Simulation summary

PBEsol run on ordered YHfGe₀.₅Si₀.₅ [P4mm] (remark: doubtful) finished: Drude ħω_p (ab-plane component) = 3.357 eV
PBEsol run on IrHfGe [P-6m2] (remark: doubtful) finished: Drude ħω_p (ab-plane component) = 4.274 eV
r2SCAN run on Sn₂AuSb [R-3m] (remark: doubtful) finished: Drude ħω_p (ab-plane component) = 7.484 eV
PBEsol run on AuPt₅ [P-62m], in the unit cell of Pt₅Cu (remark: doubtful) finished: Drude ħω_p (ab-plane component) = 6.399 eV
r2SCAN run on AuBa [R-3m] finished: Drude ħω_p (ab-plane component) = 2.855 eV, direction-averaged ρλ = 35.04 10⁻¹⁶ Ω m², basal-plane ρλ = 33.89 10⁻¹⁶ Ω m², c-axis resistivity scaling figure of merit (ρ_0λ) = 37.60 10⁻¹⁶ Ω m²
r2SCAN run on CuZr₄ [I4/mmm], in the unit cell of Zr₄Ag (remark: doubtful) finished: Drude ħω_p (ab-plane component) = 3.089 eV
PBEsol run on GaInYLu [P4mm] finished: Drude ħω_p (ab-plane component) = 4.472 eV, unscreened plasma frequency along c = 3.934 eV, direction-averaged ρλ = 16.96 10⁻¹⁶ Ω m², basal-plane ρλ = 15.94 10⁻¹⁶ Ω m², c-axis resistivity scaling figure of merit (ρ_0λ) = 19.48 10⁻¹⁶ Ω m²
PBEsol run on Al₃Pd₂Ba [P6/mmm] (remark: doubtful) finished: Drude ħω_p (ab-plane component) = 4.955 eV
PBEsol run on Sn₃Ga₂Ba [P6/mmm] finished: Drude ħω_p (ab-plane component) = 4.863 eV, unscreened plasma frequency along c = 8.333 eV, direction-averaged ρλ = 12.82 10⁻¹⁶ Ω m², basal-plane ρλ = 17.93 10⁻¹⁶ Ω m², c-axis resistivity scaling figure of merit (ρ_0λ) = 8.168 10⁻¹⁶ Ω m²
PBEsol run on ZrVN [P3m1] (remark: doubtful) finished: Drude ħω_p (ab-plane component) = 2.296 eV
PBEsol run on AlGaTi [P4/nmm] (remark: doubtful) finished: Drude ħω_p (ab-plane component) = 3.190 eV
r2SCAN run on Sn₂CuSb [R-3m], in the unit cell of AuSn₂Sb (remark: doubtful) finished: Drude ħω_p (ab-plane component) = 7.167 eV
r2SCAN run on NiHfSi₄ [R-3m], in the unit cell of TiNiSi₄ (remark: doubtful) finished: Drude ħω_p (ab-plane component) = 3.198 eV, unscreened plasma frequency along c = 4.103 eV, c-axis resistivity scaling figure of merit (ρ_0λ) = 17.98 10⁻¹⁶ Ω m²
r2SCAN run on Al₂Pt₃Sr [P6/mmm] (remark: doubtful) finished: Drude ħω_p (ab-plane component) = 3.395 eV
r2SCAN run on Sc2Al3Ge [R-3m] (remark: doubtful) finished: Drude ħω_p (ab-plane component) = 3.182 eV
PBEsol run on MgLa4Ga [P4/mmm] finished: Drude ħω_p (ab-plane component) = 4.149 eV, unscreened plasma frequency along c = 2.231 eV, direction-averaged ρλ = 13.85 10⁻¹⁶ Ω m², basal-plane ρλ = 10.75 10⁻¹⁶ Ω m², c-axis resistivity scaling figure of merit (ρ_0λ) = 32.78 10⁻¹⁶ Ω m²
PBEsol run on In3S [R-3m] (remark: doubtful) finished: Drude ħω_p (ab-plane component) = 5.988 eV
r2SCAN run on InTa₃ [P4/mmm] (remark: doubtful) finished: Drude ħω_p (ab-plane component) = 4.261 eV
PBEsol run on PtRu₂Y₃ [P4/mmm] (remark: doubtful) finished: Drude ħω_p (ab-plane component) = 4.178 eV
r2SCAN run on InRhIrTi [I-4m2] (remark: doubtful) finished: Drude ħω_p (ab-plane component) = 1.872 eV
r2SCAN run on PtRhHfSi [I-4m2] (remark: doubtful) finished: Drude ħω_p (ab-plane component) = 3.791 eV, unscreened plasma frequency along c = 4.782 eV, basal-plane ρλ = 13.68 10⁻¹⁶ Ω m²
r2SCAN run on Ru2Pt [P-62m], on the lattice of Ru2Ni (remark: doubtful) finished: Drude ħω_p (ab-plane component) = 6.102 eV
PBEsol run on ZnLi₂Au [F-43m] finished: Drude ħω_p (ab-plane component) = 7.499 eV, unscreened plasma frequency along c = 7.493 eV, basal-plane ρλ = 8.847 10⁻¹⁶ Ω m², c-axis resistivity scaling figure of merit (ρ_0λ) = 8.855 10⁻¹⁶ Ω m²